{"compound": "In2NAs", "space_group": "R3m", "system": "at the lattice parameters of In2NSb", "method": "vdW-DF-cx", "remark": "doubtful", "mean Fermi speed [10⁵ m/s]": 3.761}
{"compound": "BaSrRhGe", "space_group": "R3m", "system": "-3% biaxial strain in the (0001) plane, other dimensions held", "method": "optB88-vdW", "remark": "doubtful", "mean Fermi speed [10⁵ m/s]": 2.535}
{"compound": "Ag2NiAu", "space_group": "P4/mmm", "method": "TPSS", "mean Fermi speed [10⁵ m/s]": 4.513}
{"compound": "B2 ScAs", "method": "mBEEF", "remark": "doubtful", "mean Fermi speed [10⁵ m/s]": 3.249}